Compound & Space group & System & Functional & Remark & Result \\
\hline
orthorhombic LaYPt$_2$(010) slab & Amm2, No. 38 & 3.8 Å film & DFT-HSE06 & - & density of states within about 0.2 eV of the Fermi level 0.527 states/eV per atom \\
orthorhombic Rb$_2$PbTe$_2$ & Ibam, No. 72 & indium dopant on a lead site, 1 in 6 & DFT (LDA) & doubtful: the moment doesn't fit the electron count, so bands are partly filled on this k-mesh & net spin moment of the cell 0.788 μB; largest spin moment on one atom 0.196 μB \\